First-principles data

r2SCAN run on Be2TiO4 (R-3) finished: ε∞ (r2SCAN) = 3.57
r2SCAN run on monoclinic PSeSi (C2) finished: ε∞ (r2SCAN) = 6.80
r2SCAN run on W2O3(BO3)2 (R-3c) finished: ε∞ (r2SCAN) = 4.66
r2SCAN run on tetragonal HoO4Pa (I41/amd) finished: ε∞ (r2SCAN) = 5.02
r2SCAN run on monoclinic BHgLiO3 (C2/c) finished: ε∞ (r2SCAN) = 3.70
r2SCAN run on monoclinic HfO6Pb2 (P21/c) finished: ε∞ (r2SCAN) = 6.03
r2SCAN run on monoclinic Lu8O11 (Cc) finished: ε∞ (r2SCAN) = 4.86
r2SCAN run on GaTe (R3m) finished: ε∞ (r2SCAN) = 8.56; vs experiment: GaTe (C2/m): electronic permittivity 6.2
r2SCAN run on tetragonal CsCuTe4W (I-4) finished: ε∞ (r2SCAN) = 7.70
r2SCAN run on tetragonal ordered Sn0.025Ge0.625Si0.35 (P-4) finished: ε∞ (r2SCAN) = 14.13
r2SCAN run on monoclinic Ga2Ge2O7 (P21/c) finished: ε∞ (r2SCAN) = 3.35
r2SCAN run on orthorhombic AgCu2S2TaTe2 (P222) finished: ε∞ (r2SCAN) = 6.61
r2SCAN run on trigonal BrMg2P7 (P-31m) finished: ε∞ (r2SCAN) = 4.16
r2SCAN run on orthorhombic LaLuSe3 (Cmcm) finished: ε∞ (r2SCAN) = 7.56
r2SCAN run on tetragonal Cs4O5Te (I4) finished: ε∞ (r2SCAN) = 3.12
r2SCAN run on tetragonal F2O8Zn9 (P-4m2) finished: ε∞ (r2SCAN) = 4.08
r2SCAN run on CdP2H (P21/c) finished: ε∞ (r2SCAN) = 7.87
r2SCAN run on orthorhombic Nb2O5 (Pbam) finished: ε∞ (r2SCAN) = 6.34
r2SCAN run on SrPbS2 (I41/amd) finished: ε∞ (r2SCAN) = 7.95
r2SCAN run on orthorhombic Al5Cu2Li3S10 (Pna21) finished: ε∞ (r2SCAN) = 4.71
r2SCAN run on monoclinic CaCu2O4Zr (P2/c) finished: ε∞ (r2SCAN) = 4.84
r2SCAN run on tetragonal CdHg2MgS4 (I-42m) finished: ε∞ (r2SCAN) = 6.24
r2SCAN run on monoclinic As4In4TeZn (Cc) finished: ε∞ (r2SCAN) = 11.45
r2SCAN run on CsPaS3 (Pm-3m) finished: ε∞ (r2SCAN) = 7.38